First-principles data

Zn2Ni6Ge (P-62m, No. 189) by DFT-PBEsol => DOS near EF (about ±0.2 eV) 0.748 states/eV per atom, shear modulus (VRH average) 67.13 GPa, polycrystalline Young's modulus (Hill) 180.2 GPa, c11 302.1 GPa, c12 168.1 GPa, c13 124.3 GPa
Al4Co2TaTi (Pmm2, No. 25), substitutional Mo on the Ta site (Mo_Ta), 1/4 substitution by DFT-PBEsol => substitution energy E_sub -0.2 eV
beta-potassium tetrahydridoborate, (001)-oriented surface, 6.5 Å thick by TASK (remark: doubtful) => calculated Eg^dir 7.210 eV
BeHgZnS3 (Imm2), (100) surface, 3.7 Å film by DFT-HSE06 => calculated energy gap 2.8 eV
Ra2TeH2 (I4/mmm, No. 139) by DFT-PBEsol => shear modulus (VRH average) 16.65 GPa, polycrystalline Young's modulus (Hill) 42.45 GPa, c11 64.84 GPa, c12 15.76 GPa, c13 20.87 GPa, c33 41.64 GPa
RhAsP (P1, No. 1) by DFT-r2SCAN => length of lattice vector a 5.934 Å, cell length b 5.953 Å, lattice constant c 6.024 Å
AlCo2Si2 (P-3m1, No. 164), substitutional Sn on the Al site (Sn_Al), 1/9 substitution by DFT-HSE06 => DOS near EF (about ±0.4 eV) 0.226 states/eV per atom
La6Ge2Te3S (P-1, No. 2), neutral vacant La site (Va_La) (next to 1 Ge, 2 S and 3 Te), 36-atom host supercell, chemical potentials taken from the elemental phases by SevenNet-l3i5 (machine-learned potential) => formation energy E_f 2.4 eV
RbBaHgBi (F-43m), neutral Ba-on-Rb antisite, 32-atom cell, from the pure elements by SevenNet-0 (machine-learned potential) => formation energy E_f -1.3 eV
ZnFeY2C (P4/mmm, No. 123), substitutional Ni on the Fe site (Ni_Fe), 1/6 substitution by DFT-PBEsol => DOS near EF (about ±0.4 eV) 0.506 states/eV per atom
Zn2NiRh (Fm-3m, No. 225), (110)-oriented surface, 4.1 Å thick by vdW-DF3-opt2 => surface energy per unit area 1.8 J/m^2
RuPtNi2Al2 (P4mm), (110) surface, 7.9 Å film by DFT-HSE06 => electron work function 4.8 eV